The B_C defect in antifluorite beryllium carbide was studied in a hydrogen-like model (on r2SCAN's band mass) (remark: a hydrogen-like estimate), where its acceptor level position above E_v equals 0.05 eV and its ionization energy of the deepest defect level, measured from the nearer band edge equals 0.05 eV.
The Si_N defect in (NO₂)SbF₆ (nitronium hexafluoroantimonate) (space group Cmmm, #65) was studied in r2SCAN+rVV10, against HSE06's band edges, where its acceptor level position above E_v equals 4.75 eV, its classical barrier for nonradiative carrier capture equals 2.39 eV and its photon energy at the acceptor emission maximum equals 3.48 eV.
The Na_Cd defect in Cd₄ClPS₂ (space group I4̄, #82) was studied in r2SCAN+rVV10, against HSE06's band edges, where its acceptor level position above E_v equals 1.13 eV and its ionization energy of the deepest defect level, measured from the nearer band edge equals 0.81 eV.
The Li_Mg defect in chalcopyrite magnesium silicon phosphide was studied in r2SCAN, against HSE06's band edges, where its acceptor level position above E_v equals 0.39 eV, its ionization energy of the deepest defect level, measured from the nearer band edge equals 0.39 eV and its photon energy at the acceptor emission maximum equals 1.35 eV.
The K_Sr defect in La₂Se₄Sr (space group I4̄2d, #122) was studied in r2SCAN, against HSE06's band edges, where its acceptor level position above E_v equals 0.41 eV, its ionization energy of the deepest defect level, measured from the nearer band edge equals 0.41 eV, its defect emission peak energy equals 1.53 eV and its classical barrier for nonradiative carrier capture equals 0.81 eV.
Within r2SCAN, against HSE06's band edges, the Al_Si defect in HP3-silicon disulfide is found to have an acceptor level position above E_v of 0.93 eV, an ionization energy of the deepest defect level, measured from the nearer band edge of 0.93 eV, a photon energy at the acceptor emission maximum of 2.81 eV and a classical barrier for nonradiative carrier capture of 4.24 eV.
Within a hydrogen-like model (on r2SCAN's band mass), the Ca_La defect in IrLaS₃ (space group Pnma, #62) (remark: a hydrogen-like estimate) is found to have an acceptor level position above E_v of 0.05 eV and an ionization energy of the deepest defect level, measured from the nearer band edge of 0.05 eV.
The Mg_Al defect in AlCsTe₂ (space group C2/c, #15) was studied in r2SCAN+rVV10, against HSE06's band edges, where its acceptor level position above E_v equals 0.66 eV and its ionization energy of the deepest defect level, measured from the nearer band edge equals 0.66 eV.